Simulation summary

Compound & Symmetry & Theory & Remark & Result & expt. \\
\hline
U3IrSb4 & I-42d & DFT (PBE) & - & calculated VBM–CBM gap 0.00 eV & - \\
Rb2Tl8S5 (rubidium thallium sulfide) & I422 & PBEsol, harmonic & - & lowest non-acoustic phonon frequency at Γ using the PBEsol functional (negative values denote imaginary modes) 20 1/cm; highest zone-centre vibrational frequency in PBEsol neglecting LO–TO splitting 181 1/cm; min ω_ph(q) over cell-doubling q (PBEsol, < 0 if imaginary) -20 1/cm; upper edge of the PBEsol phonon spectrum 219 1/cm & - \\
K2Mn2FeS4 (potassium manganese iron sulfide) & C222 & DFT (PBE) & - & crystal density 3.12 g/cm³; formation energy with respect to competing phases 18 meV/atom; atomisation energy per atom 3.83 eV/atom & - \\
Be3MoN3 (beryllium molybdenum nitride) & P63/mmc & DFT (r2SCAN) & - & bulk modulus 263 GPa & - \\
SrPt3Al2 intermetallic & P6/mmm & r²SCAN, quasi-harmonic to first order & - & thermal expansion coefficient along the c axis at room temperature calculated with r2SCAN 7.0 ×10⁻⁶ K⁻¹ & - \\
BaCaN2H2 & I4/mcm & hybrid DFT (HSE06) & - & total magnetic moment per atom 0.00 Bohr magnetons per atom & - \\
Ba4Al3Si5 (barium aluminum silicide) & P-6m2 & DFT (r2SCAN) & - & crystal density 3.94 g/cm³; formation energy with respect to competing phases 9 meV/atom; atomisation energy per atom 3.98 eV/atom; electronic density of states at the Fermi level N(E_F) 0.40 per eV per atom & - \\
NaTi2O4 (sodium titanium oxide) & P21/m & r²SCAN+U & the magnetic order is undecided & largest atom-resolved magnetic moment 0.57 μ_B; net magnetization 0.13 T; energy by which FM order is favored over the best competing order 0.0 meV per magnetic atom & - \\
EuPdGaSn intermetallic & Cmc21 & DFT (r2SCAN) & - & largest atom-resolved magnetic moment 6.80 μ_B; net magnetization 0.92 T; spin polarization ratio at the Fermi energy (absolute value) 40 %; energy by which FM order is favored over the best competing order 3 meV per magnetic atom & - \\
LiBaInP2 (lithium barium indium phosphide) & P2/m & DFT (PBE) & - & total magnetic moment per atom 0.00 Bohr magnetons per atom & - \\
VMo3N4 & P63mc & DFT (PBE) & - & average volume per atom 9.8 Å^3/atom & - \\
Y2AlGe3 (yttrium aluminum germanide) & Pnma & DFT (r2SCAN) & - & total magnetic moment per atom 0.00 Bohr magnetons per atom & - \\
V5B4S4 & Pm & DFT (PBE) & - & average volume per atom 11.8 Å^3/atom & - \\
Bi2TeO6 & Cmce & hybrid DFT (HSE06) & - & calculated direct band gap 2.86 eV & - \\
AcYSeS2 & Pnma & r²SCAN+D4 & - & crystal density 6.01 g/cm³; formation energy with respect to competing phases 12 meV/atom & - \\
CuCrO4 (cupric chromate) & C2/c & r²SCAN+U & - & average volume per atom 14.5 Å^3/atom & - \\
H4O4S2Cl4 & P21 & r²SCAN+D4 & - & calculated VBM–CBM gap 2.60 eV & - \\
EuIBr & Pnma & DFT (PBE) & - & crystal density 5.97 g/cm³; formation energy with respect to competing phases 30 meV/atom; atomisation energy per atom 3.36 eV/atom & - \\
SrPbLuTaO6 & R3 & DFT (r2SCAN) & - & average volume per atom 14.1 Å^3/atom & - \\
TlGdMg2O5 (thallium gadolinium magnesium oxide) & Cmcm & DFT (r2SCAN) & - & formation energy from the elements -2.48 eV/atom & - \\
V2CoB6 (vanadium cobalt boride) & P6/mmm & DFT (PBE) & - & crystal density 5.37 g/cm³; formation energy with respect to competing phases 141 meV/atom; atomisation energy per atom 6.37 eV/atom; electronic density of states at the Fermi level N(E_F) 0.61 per eV per atom & - \\
BaBe2(PO4)2 & P-3 & DFT (r2SCAN) & - & crystal density 3.48 g/cm³; formation energy with respect to competing phases -67 meV/atom; atomisation energy per atom 5.94 eV/atom & BaBe2(PO4)2 (minjiangite, P6/mmm): density 3.507 g/cm³ (single crystal, X-ray density) \\
RbSn3As3 (rubidium tin arsenide) & Pnma & r²SCAN+rVV10 & - & calculated direct band gap 0.95 eV & - \\
AlRb2HF4 & P4/mmm & DFT (r2SCAN) & - & formation energy from the elements -2.86 eV/atom & - \\